## NaBa2AgBr6 in R3, #146
r2SCAN+D3(BJ)-ATM results
lowest optical phonon at the zone centre (negative if imaginary): 44.09 cm⁻¹
mean electronic relative permittivity: 3.187
long-wavelength refractive index (mean over directions): 1.785
birefringence (extraordinary less ordinary index): -0.027

## Cd5Se3Te2 in Imm2, #44
PET-OMAD-S (machine-learned potential) results
lowest optical phonon at the zone centre (negative if imaginary): 28.06 cm⁻¹

## L12 TaRh3
PBEsol results
lowest optical phonon at the zone centre (negative if imaginary): 131.8 cm⁻¹

## Rb3NaAuICl2 in Pm, +2.25% shear strain between [100] and [010]
HSE06 results
lowest optical phonon at the zone centre (negative if imaginary): 27.68 cm⁻¹

## ScBiS3 in R3c, #161, uniaxial strain ε = +0.8% along [1-100]
r2SCAN results
lowest optical phonon at the zone centre (negative if imaginary): 48.37 cm⁻¹

## Rb2BaThSe4 in P2/m
PBEsol results
lowest optical phonon at the zone centre (negative if imaginary): 44.07 cm⁻¹
mean electronic relative permittivity: 5.025
long-wavelength refractive index (mean over directions): 2.242

## Ga3GeCN3 in Pm, #6
PBEsol results
lowest optical phonon at the zone centre (negative if imaginary): 137.3 cm⁻¹
mean electronic relative permittivity: 6.404
long-wavelength refractive index (mean over directions): 2.531

## LaAuGa6 in P4/mmm, #123
PET-OMat-S (machine-learned potential) results
lowest optical phonon at the zone centre (negative if imaginary): 45.52 cm⁻¹

## HgAlSBr in P3m1, on the lattice of HgAlSCl
rVV10 results
lowest optical phonon at the zone centre (negative if imaginary): 24.68 cm⁻¹

## Sr2LaNbO6 in R-3, #148
PBEsol results
lowest optical phonon at the zone centre (negative if imaginary): 70.27 cm⁻¹
mean electronic relative permittivity: 4.698
long-wavelength refractive index (mean over directions): 2.167
birefringence (extraordinary less ordinary index): -0.015

## dicalcium stannide in Fm-3m, #225, lattice parameters set to Ca2Ge values
HSE06 results
lowest optical phonon at the zone centre (negative if imaginary): 182.9 cm⁻¹

## VW in Fd-3m, +1.5% biaxial strain in the (111) plane
PET-OMat-S (machine-learned potential) results
lowest optical phonon at the zone centre (negative if imaginary): 173.9 cm⁻¹

## trizinc divanadate in P-1, #2
CHGNet 0.3.0 (machine-learned potential) results
lowest optical phonon at the zone centre (negative if imaginary): 37.79 cm⁻¹

## AgHg2InS4 in I-42m, #121, +3% [001] uniaxial strain, lateral dimensions fixed
LDA results
lowest optical phonon at the zone centre (negative if imaginary): 28.38 cm⁻¹

## RuCoNi2Si8 in P4/mmm, #123
HSE06 results
lowest optical phonon at the zone centre (negative if imaginary): 162.9 cm⁻¹

## chalcopyrite silver aluminum disulfide, ε_biax = +2.4% in the (110) plane, all other strains zero
PET-OMat-S (machine-learned potential) results
lowest optical phonon at the zone centre (negative if imaginary): 36.97 cm⁻¹

## MoPd2 in Immm, #71
HSE06 results
lowest optical phonon at the zone centre (negative if imaginary): 141.2 cm⁻¹

## InLaYAl in F-43m, #216
HSE06 results
lowest optical phonon at the zone centre (negative if imaginary): 126.8 cm⁻¹

## Sc2PN in P4/mmm, #123, pressurized to 4.5 GPa
rVV10 results
lowest optical phonon at the zone centre (negative if imaginary): -159.0 cm⁻¹

## HfTiO in P3m1, #156
HSE06 results
lowest optical phonon at the zone centre (negative if imaginary): 146.3 cm⁻¹

## ZnVO3 in Cmcm, #63
HSE06 results
lowest optical phonon at the zone centre (negative if imaginary): 90.36 cm⁻¹

## rhombohedral Ca3SiO5 in R3m
PBEsol results
lowest optical phonon at the zone centre (negative if imaginary): 71.12 cm⁻¹

## Ti2Al3 in P4/m, #83
PET-MAD-S 1.6 (machine-learned potential) results
lowest optical phonon at the zone centre (negative if imaginary): 200.0 cm⁻¹

## barium metaniobate in Pbam, #55
PET-OMat-S+D3(BJ) (machine-learned potential) results
lowest optical phonon at the zone centre (negative if imaginary): 54.82 cm⁻¹